Computed values

We ran DFT (r2SCAN) on MoCoIr2 (space group Cmcm) (remark: metallic, and in good metals electrons carry most of the heat) and found that its K/μ is 2.00, its speed of longitudinal sound waves is 5.54 km/s, its shear wave velocity is 3.04 km/s, its mean acoustic wave velocity is 3.38 km/s, its Debye temperature is 422 K and its lower limit of lattice thermal conductivity is 1.1 W/mK. When C8H5LiO4 (space group P21/c) is calculated with r2SCAN+rVV10, the K/μ is 1.97, the speed of longitudinal sound waves is 4.78 km/s, the shear wave velocity is 2.63 km/s, the mean acoustic wave velocity is 2.93 km/s, the Debye temperature is 416 K and the lower limit of lattice thermal conductivity is 1.3 W/mK. When orthorhombic Ba-Ca compound Ba$_{3}$Ca$_{2}$ (space group No. 63) is calculated with DFT (r2SCAN) (remark: metallic, and in good metals electrons carry most of the heat), the K/μ is 1.49, the speed of longitudinal sound waves is 2.66 km/s, the shear wave velocity is 1.58 km/s, the mean acoustic wave velocity is 1.75 km/s, the Debye temperature is 136 K and the lower limit of lattice thermal conductivity is 0.22 W/mK. When monoclinic Mo-Rh-Pt compound Mo$_{2}$Rh$_{2}$Pt$_{5}$ (space group No. 12) is calculated with DFT (r2SCAN) (remark: metallic, and in good metals electrons carry most of the heat), the K/μ is 2.21, the speed of longitudinal sound waves is 5.18 km/s, the shear wave velocity is 2.75 km/s, the mean acoustic wave velocity is 3.08 km/s, the Debye temperature is 373 K and the lower limit of lattice thermal conductivity is 0.98 W/mK. When orthorhombic Y$_{3}$Si$_{5}$ON$_{9}$ (space group No. 57) is calculated with DFT (r2SCAN), the K/μ is 1.57, the speed of longitudinal sound waves is 8.96 km/s, the shear wave velocity is 5.26 km/s, the mean acoustic wave velocity is 5.83 km/s, the Debye temperature is 760 K and the lower limit of lattice thermal conductivity is 2.1 W/mK. We ran DFT (r2SCAN) on monoclinic calcium copper silicide (Ca$_{2}$CuSi) (space group No. 11) (remark: metallic, and in good metals electrons carry most of the heat) and found that its K/μ is 1.59, its speed of longitudinal sound waves is 5.15 km/s, its shear wave velocity is 3.01 km/s, its mean acoustic wave velocity is 3.34 km/s, its Debye temperature is 344 K and its lower limit of lattice thermal conductivity is 0.74 W/mK. We ran DFT (r2SCAN) on Y2CrAgC (space group P4/mmm) (remark: metallic, and in good metals electrons carry most of the heat) and found that its K/μ is 1.59, its speed of longitudinal sound waves is 5.43 km/s, its shear wave velocity is 3.18 km/s, its mean acoustic wave velocity is 3.52 km/s, its Debye temperature is 389 K and its lower limit of lattice thermal conductivity is 0.90 W/mK. We ran DFT (r2SCAN) on monoclinic iron cobalt phosphide (FeCoP$_{6}$) (space group No. 12) (remark: metallic, and in good metals electrons carry most of the heat) and found that its K/μ is 1.26, its speed of longitudinal sound waves is 8.33 km/s, its shear wave velocity is 5.18 km/s, its mean acoustic wave velocity is 5.71 km/s, its Debye temperature is 697 K and its lower limit of lattice thermal conductivity is 1.8 W/mK.